anatase-type TiO₂ (101) with an Ag (111) overlayer / r2SCAN+rVV10 with HSE06 band edges / electron Schottky barrier: 0.201 eV [observed: Ag on TiO2: Schottky barrier for electrons = 0.9 eV (film, approximate, after annealing in air at 250 C, I-V)]
ZrSiO₄ (100) with a Ru (0001) overlayer / r2SCAN+rVV10 with HSE06 band edges / electron Schottky barrier: 2.31 eV
Pm-3m MgAg(110) on P-3m1 MgCl2(0001) / r2SCAN+rVV10 with HSE06 band edges (remark: this method failed a lab check: a barrier's change between two metals on one substrate) / electron Schottky barrier: 1.70 eV / hole Schottky barrier: 5.30 eV
Hf on Ga2AsP(001) / r2SCAN with HSE06 band edges (remark: this method failed a lab check: a barrier's change between two contacts on one III–V crystal; this method failed a lab check: a barrier's change between two nitrides or other such compounds on Si or Ge) / electron Schottky barrier: 0.800 eV / hole Schottky barrier: 1.01 eV
Im-3m Mo(111) on P63mc MgTe(10-10) / r2SCAN+rVV10 with HSE06 band edges (remark: this method failed a lab check: a barrier's change between two metals on one substrate) / electron Schottky barrier: 1.60 eV / hole Schottky barrier: 1.51 eV
I4/mmm MoSi2(001) on P42/mnm GeO2(100) / r2SCAN+rVV10 with HSE06 band edges (remark: this method failed a lab check: a barrier's change between two metals on one substrate) / electron Schottky barrier: 0.0944 eV / hole Schottky barrier: 3.66 eV
Al (100) (Fm3̄m) contact to LaOCl (001) (P4/nmm) / r2SCAN+rVV10 with HSE06 band edges (remark: this method failed a lab check: a barrier's change between two metals on one substrate) / electron Schottky barrier: 1.83 eV / hole Schottky barrier: 3.77 eV
Pnma Nb2C(201) on R-3m BaGeF6(11-20) / r2SCAN+rVV10 with HSE06 band edges (remark: this method failed a lab check: a barrier's change between two metals on one substrate) / electron Schottky barrier: 1.00 eV / hole Schottky barrier: 7.55 eV
Zr₂Se (010) (Pnnm) contact to CaZn₂As₂ (0001) (P3̄m1) / r2SCAN+rVV10 with HSE06 band edges (remark: this method failed a lab check: a barrier's change between two metals on one substrate) / electron Schottky barrier: 0.512 eV / hole Schottky barrier: 0.701 eV
P213 PtAl(110) on F-43m ZnS(110) / r2SCAN+rVV10 with HSE06 band edges (remark: this method failed a lab check: a barrier's change between two metals on one substrate) / electron Schottky barrier: 1.50 eV / hole Schottky barrier: 1.90 eV
NbN (101̄0) (P6̄m2) contact to MgO (100) (Fm3̄m) / r2SCAN+rVV10 with HSE06 band edges (remark: this method failed a lab check: a barrier's change between two metals on one substrate) / electron Schottky barrier: 4.01 eV / hole Schottky barrier: 2.68 eV
Sc on Si(111) / r2SCAN with HSE06 band edges / electron Schottky barrier: 0.184 eV / hole Schottky barrier: 0.935 eV [observed: Sc on Si: Schottky barrier for electrons = 0.3 eV (lightly doped n-type, diode saturation current); Sc on Si (amorphous, a-Si:H): Schottky barrier for holes = 0.97 eV (film, hydrogenated amorphous Si, p-type, no intentional insulating layer, dark I-V)]
monolayer WS2 on TaSe2 / r2SCAN+rVV10 with HSE06 band edges (remark: this method failed a lab check: a barrier's change between two contacts, against spectra) / electron Schottky barrier: 1.67 eV / hole Schottky barrier: 0.400 eV
Sc (0001)/Sb₂Te₃ monolayer junction / r2SCAN+rVV10 with HSE06 band edges (remark: the sheet didn't stay whole; this method failed a lab check: a barrier's change between two contacts, against spectra) / electron Schottky barrier: -0.106 eV / hole Schottky barrier: 0.840 eV
YAlO₃ (001) with a Rh (001) overlayer / r2SCAN+rVV10 with HSE06 band edges / electron Schottky barrier: 3.85 eV
Fm-3m Pt(100) on I4/mcm AgAuF4(100) / r2SCAN+rVV10 with HSE06 band edges (remark: this method failed a lab check: a barrier's change between two metals on one substrate) / electron Schottky barrier: 1.15 eV / hole Schottky barrier: 1.15 eV
interface between RhSi and ZnS (110) / r2SCAN with HSE06 band edges (remark: this method failed a lab check: a barrier's change between two contacts on one III–V crystal; this method failed a lab check: a barrier's change between two nitrides or other such compounds on Si or Ge) / electron Schottky barrier: 1.54 eV / hole Schottky barrier: 1.82 eV
amorphous Al0.7Si0.3O0.66N0.66 on 4H-SiC / r2SCAN with hybrid band edges (remark: a learned potential made the glass; this method failed a lab check: barrier for electrons) / conduction-band offset (Al₀.₇Si₀.₃O₀.₆₆N₀.₆₆ minus 4H-SiC): 0.967 eV
ZrN (100) (Fm3̄m) contact to KF (100) (Fm3̄m) / r2SCAN+rVV10 with HSE06 band edges (remark: this method failed a lab check: a barrier's change between two metals on one substrate) / electron Schottky barrier: 0.561 eV / hole Schottky barrier: 7.84 eV
interface between CoGa and In₂AsP (001) / r2SCAN with HSE06 band edges (remark: this method failed a lab check: a barrier's change between two contacts on one III–V crystal; this method failed a lab check: a barrier's change between two nitrides or other such compounds on Si or Ge) / electron Schottky barrier: 0.0578 eV / hole Schottky barrier: 0.693 eV
PtSb (101̄0) (P6₃/mmc) contact to MgO (100) (Fm3̄m) / r2SCAN+rVV10 with HSE06 band edges (remark: this method failed a lab check: a barrier's change between two metals on one substrate) / electron Schottky barrier: 4.62 eV / hole Schottky barrier: 2.07 eV
Mg (0001)/MoTe₂ monolayer junction / r2SCAN+rVV10 with HSE06 band edges (remark: this method failed a lab check: a barrier's change between two contacts, against spectra) / electron Schottky barrier: 0.474 eV / hole Schottky barrier: 0.902 eV
TaO₂ (100) (P4₂/mnm) contact to Ge (100) (Fd3̄m), fit 2 / r2SCAN+rVV10 with HSE06 band edges (remark: this method failed a lab check: a barrier's change between two metals on one substrate) / electron Schottky barrier: 0.782 eV / hole Schottky barrier: -0.111 eV
film of amorphous Si₀.₇Lu₀.₃O₁.₁₃N₀.₄₈ on 4H-SiC / r2SCAN with hybrid band edges (remark: a learned potential made the glass; this method failed a lab check: barrier for electrons) / conduction-band offset (Si₀.₇Lu₀.₃O₁.₁₃N₀.₄₈ minus 4H-SiC): 1.82 eV
interface between V and Ge (111) / r2SCAN with HSE06 band edges / electron Schottky barrier: 0.678 eV / hole Schottky barrier: -0.0249 eV
IrO₂ (101) (P4₂/mnm) contact to Li₂Te (111) (Fm3̄m), fit 4 / r2SCAN+rVV10 with HSE06 band edges (remark: this method failed a lab check: a barrier's change between two metals on one substrate) / electron Schottky barrier: 2.63 eV / hole Schottky barrier: 0.287 eV
Ni₃C (011̄2) (R3̄c) contact to TiO₂ (100) (P4₂/mnm) / r2SCAN+rVV10 with HSE06 band edges (remark: this method failed a lab check: a barrier's change between two metals on one substrate) / electron Schottky barrier: 0.462 eV / hole Schottky barrier: 2.91 eV
Co₂Si (101) (Pnma) contact to AgCuS (110) (Cmcm) / r2SCAN+rVV10 with HSE06 band edges (remark: this method failed a lab check: a barrier's change between two metals on one substrate) / electron Schottky barrier: 0.697 eV / hole Schottky barrier: 0.432 eV
Tm (0001) (P6₃/mmc) contact to AlN (0001)B (P6₃mc), fit 2 / r2SCAN+rVV10 with HSE06 band edges (remark: this method failed a lab check: a barrier's change between two metals on one substrate; 4f levels left out) / electron Schottky barrier: 1.85 eV / hole Schottky barrier: 3.79 eV
TbHg (100) (Pm3̄m) contact to InN (101̄0) (P6₃mc) / r2SCAN+rVV10 with HSE06 band edges (remark: this method failed a lab check: a barrier's change between two metals on one substrate; 4f levels left out) / electron Schottky barrier: -1.15 eV / hole Schottky barrier: 1.83 eV
Au (100) (Fm3̄m) contact to HgF₂ (100) (Fm3̄m), fit 4 / r2SCAN+rVV10 with HSE06 band edges (remark: this method failed a lab check: a barrier's change between two metals on one substrate) / electron Schottky barrier: 0.327 eV / hole Schottky barrier: 2.16 eV
P6/mmm LaZn5(0001) on P3221 SiO2(10-10) / r2SCAN+rVV10 with HSE06 band edges (remark: this method failed a lab check: a barrier's change between two metals on one substrate) / electron Schottky barrier: 3.08 eV / hole Schottky barrier: 4.79 eV